Simulation summary

optB88-vdW predicts that Ti3V2C5 [C2/m, No. 12] has an average DOS within approximately ±0.4 eV of the Fermi level of 0.363 states/eV per atom.
r2SCAN+D3(BJ)-ATM gives neutral Sb on the Sc site in ScPd6Sb [P4/mmm, No. 123] (32-atom host supercell) an average DOS within approximately ±0.4 eV of the Fermi level of 0.397 states/eV per atom.
PBEsol predicts that a (111) film of Pd6Zn2B (about 9 Å thick (on the ordered crystal's own axes), with Pt for the outermost Pd) has a workfunction of 5.49 eV.
AM05 gives a B substitutional on Si in TiSiC2 [P3m1, No. 156] (substitution level 1/9) a calculated widest DOS gap near the Fermi level EF of 0.912 eV and a calculated highest occupied to lowest unoccupied eigenvalue gap of 0.000 eV.